First-principles data

According to BEEF-vdW, a niobium atom occupying a scandium lattice site (Nb_Sc) (site 2 of 2) in tetragonal Ga12ZrSc3 (space group P4/mmm) (1-in-6 replacement) (remark: doubtful: it includes the strain energy of another functional's geometry) has a ΔE_sub of 1.44 eV.
According to SevenNet-0 (machine-learned potential), an aluminum atom occupying a gallium lattice site (Al_Ga) in trigonal GaSrSiH (space group P3m1) (1-in-9 replacement) has a ΔE_sub of -0.09 eV.
According to HSE06, a zirconium atom occupying a niobium lattice site (Zr_Nb) in tetragonal SnNbTi2 (space group P42/mmc) (1-in-8 replacement) has a ΔE_sub of -0.11 eV.
At the r²SCAN level, Rb substituting for Na in NaSeAsS (space group Cc) (1 in 8) shows a ΔE_sub of 0.17 eV.
At the r²SCAN level, a selenium atom occupying an oxygen lattice site (Se_O) (4-fold site) in orthorhombic VBiMg2O6 (space group Cmcm) (1-in-24 replacement) shows a ΔE_sub of 4.17 eV.
At the BEEF-vdW level, a germanium atom occupying a silicon lattice site (Ge_Si) (next to 3 Fe) in monoclinic FeZr3Si3 (space group C2/m) (1-in-18 replacement) (remark: doubtful: it includes the strain energy of another functional's geometry) shows a ΔE_sub of 0.69 eV.
At the SevenNet-0+D3(BJ) (machine-learned potential) level, Au substituting for Pd in Cs2PdH2 (space group Pnnm) (1 in 6) shows a ΔE_sub of -0.05 eV.
According to r²SCAN, an yttrium atom occupying a calcium lattice site (Y_Ca) in orthorhombic calcium titanate (1-in-8 replacement) has a ΔE_sub of -1.03 eV.
At the r²SCAN level, a zinc atom occupying a gallium lattice site (Zn_Ga) in tetragonal Ga4Pd3Ba (space group P4/mmm) (1-in-16 replacement) shows a ΔE_sub of 0.34 eV.
At the SevenNet-0 (machine-learned potential) level, a titanium atom occupying a zirconium lattice site (Ti_Zr) in cubic AlAu2Zr3 (space group Fd-3m) (1-in-12 replacement) shows a ΔE_sub of 0.32 eV.
According to r²SCAN, In substituting for Pb (site 1 of 4) in Pb7Se5Te2 (space group C2/m) (1 in 21) has a ΔE_sub of 0.70 eV.
According to PBEsol, a gallium atom occupying a silicon lattice site (Ga_Si) in cubic Al3Fe2Si (space group Fd-3m) (1-in-4 replacement) has a ΔE_sub of 1.06 eV.
At the HSE06 level, a molybdenum atom occupying a hafnium lattice site (Mo_Hf) in hexagonal Al2Cu4HfCa (space group P-6m2) (1-in-4 replacement) shows a ΔE_sub of 1.89 eV.
According to r2SCAN+D3(BJ), an yttrium atom occupying a titanium lattice site (Y_Ti) in 1T-titanium disulfide (1-in-9 replacement) has a ΔE_sub of -0.01 eV.
At the r²SCAN level, a silver atom occupying a copper lattice site (Ag_Cu) in tetragonal GaInCu2S4 (space group I-42m) (1-in-8 replacement) shows a ΔE_sub of 0.50 eV.
According to MACE-MPA-0 (machine-learned potential), a sodium atom occupying a rubidium lattice site (Na_Rb) in cubic URbO3 (space group Pm-3m) (1-in-8 replacement) has a ΔE_sub of 0.40 eV.
According to r²SCAN, a silver atom occupying a copper lattice site (Ag_Cu) in orthorhombic CuMgO2 (space group Cmme) (1-in-8 replacement) has a ΔE_sub of 1.54 eV.
At the SG4 level, a magnesium atom occupying a rhodium lattice site (Mg_Rh) in tetragonal RhTi2 (space group I4/mmm) (1-in-9 replacement) shows a ΔE_sub of 2.63 eV.
According to SOGGA, a hafnium atom occupying a lanthanum lattice site (Hf_La) in rhombohedral LaRb3Cl6 (space group R-3) (1-in-4 replacement) (remark: doubtful: it includes the strain energy of another functional's geometry) has a ΔE_sub of 3.20 eV.
According to PBEsol, Sn substituting for Pb in YCuPbS3 (space group Pnma) (1 in 8) has a ΔE_sub of 0.32 eV.
At the LDA level, an iodine atom occupying a tellurium lattice site (I_Te) (next to 3 As) in trigonal Sn2As2Te5 (space group P-3m1) (1-in-20 replacement) (remark: doubtful: it includes the strain energy of another functional's geometry) shows a ΔE_sub of -0.19 eV.
According to PBEsol, a bismuth atom occupying a silicon lattice site (Bi_Si) (site 4 of 6) in orthorhombic Si8CGe7 (space group Pmm2) (1-in-16 replacement) has a ΔE_sub of 1.40 eV.
According to rVV10, a tellurium atom occupying a sulfur lattice site (Te_S) (next to 2 Sn and 1 Ta) in monoclinic Sn3TaS4Se4 (space group P2/m) (1-in-8 replacement) has a ΔE_sub of 0.94 eV.
At the r²SCAN level, a molybdenum atom occupying a titanium lattice site (Mo_Ti) in A15 PtTi3 (1-in-24 replacement) shows a ΔE_sub of 0.09 eV.